Computed values

r2SCAN gives a V_Hf[0] center in HfZrMoZn (space group #216) (32-atom supercell, referenced to the pure elements) a defect formation enthalpy ΔHf of 3.55 eV.
r2SCAN gives a thin film exposing the (100) face of NbMo2Al8 (~14 Å thick, indexed on the ordered crystal's axes) a WF of 3.85 eV.
HSE06 predicts that the (11-20) surface of HfTiNbN3 (space group P3m1) (6.2 Å film) (remark: doubtful: it includes the strain energy of another functional's geometry) has a surface energy σ of 2.59 J/m².
HSE06 gives an Au_Zn[0] center (10-fold site) in CaAu2Zn5 (space group #71) (24-atom host supercell) a N(E) within ~0.4 eV of EF of 0.330 states/eV per atom.
HSE06 predicts that Pb substituting for Mg (site 3 of 3) in Mg3NbIr4 (space group P4/mmm) (1 in 12) has a ΔE_sub of 1.28 eV.
HSE06 predicts that the (100) surface of BaCu2Si (space group Pmmn) (8.3 Å film) has a theoretical energy gap of 0.00 eV.
PBEsol+DMFT gives a V_Mn[0] center (site 1 of 2) in Cs2Mn3Se4 (space group #72) (36-atom host supercell) (remark: not the ground state) a long-time d-shell moment in the paramagnet (maximum over sites) of 4.776 μB and a largest instantaneous d-shell moment m_inst of 4.800 μB.
r²SCAN+D3(BJ) gives an As_Te center (site 4 of 4) in HfSnS2Te2 (space group #156) (1/12 substitution) a N(E) within ~0.4 eV of EF of 0.262 states/eV per atom.
SOGGA predicts that the TiMnAl2(110) surface (space group #123) (slab thickness = 7.8 Å) has a net magnetic moment μ of 0.73 μ_B/atom.
r²SCAN+D3(BJ) predicts that a Cl_B center in Pt2B (space group #194) (1/8 substitution) has a ΔE_sub of 3.56 eV.
PBEsol gives the (11-20) surface of PdAuIn (space group R-3m) (8.8 Å film) a WF of 4.46 eV.
HSE12s gives a neutral Ga vacancy in a sheet of GaSF (48-atom cell) (remark: doubtful) a CBM depth below vacuum of 5.79 eV.
HSE12+SOC gives a thin film exposing the (11-20) face of Ba6Pd2Zn (~8 Å thick, indexed on the ordered crystal's axes) (remark: doubtful: this k-mesh is coarse for a metal) a WF of 2.20 eV.
PET-OMAD-S (machine-learned potential) gives a V_Te[0] center in ordered GeS0.5Te0.5 (space group #9) (32-atom supercell, referenced to the pure elements) a defect formation enthalpy ΔHf of 1.61 eV.
r2SCAN gives Cd3HgS2Te2 (space group #156) (remark: doubtful: the gap is so narrow that the bands may be crossed or inverted) a theoretical energy gap of 0.11 eV.
HSE06 predicts that Te substituting for B in Mg3BN3 (space group P63/mmc) (1 in 6) has an a-axis lattice constant of 3.561 Å, a unit-cell edge length c of 16.33 Å, an average bond length at the dopant site (2 nearest neighbors) of 1.938 Å and a volume change per atom of 3.444 %.
PBEsol gives the Mg2Rh3Si(010) surface (space group #65) (slab thickness = 6.3 Å) a N(E) within ~0.2 eV of EF of 0.464 states/eV per atom.
r2SCAN predicts that Y2LuScO6 (space group #187) has a cell volume per atom of 14.1 Å3/atom.
r2SCAN predicts that the (110) surface of CdS (space group P42/mnm) (17.5 Å film) has a surface energy σ of 1.17 J/m².
PBEsol predicts that Cu5Sb (space group #12) has a cell volume per atom of 13.2 Å3/atom.
r2SCAN predicts that ordered Sn0.4Ge0.6 (space group #15) has a N(E) within ~0.4 eV of EF of 0.078 states/eV per atom.
LDA gives the MoIr(110) surface (space group #123) (slab thickness = 7.7 Å) (remark: doubtful: it includes the strain energy of another functional's geometry) a surface energy σ of 3.64 J/m².
r2SCAN predicts that the ordered W0.5Mo0.5Al(110) surface (space group #99) (slab thickness = 6.8 Å) has a WF of 4.59 eV.
r2SCAN gives a W_Ti center (site 2 of 3) in Ti3TaGa2N2 (space group #156) (1/12 substitution) an a-axis lattice constant of 2.993 Å, a unit-cell edge length c of 13.46 Å, an average bond length at the dopant site (3 nearest neighbors) of 2.136 Å and a volume change per atom of -0.283 %.